Computed values

We ran DFT-PBEsol on nitrogen at the sulfur position in 2H-MoS₂ (P6₃/mmc) (2H polytype, lattice parameters from experiment, C3v defect in the -1 charge state) and found that its interatomic distance d_N–Mo from the defect N, averaged over 3 adjacent Mo atoms is 2.014 Å.